Calculated properties

Calculations on CF2 on pristine hexagonal wurtzite ZnO(10-10) (molecular adsorption, coverage 0.75 nm⁻²) with ωB97M-V//r²SCAN+rVV10 (remark: not checked against measurements; a bond of the surface opens) yield an adsorption energy (negative if bound) of -2.20 eV.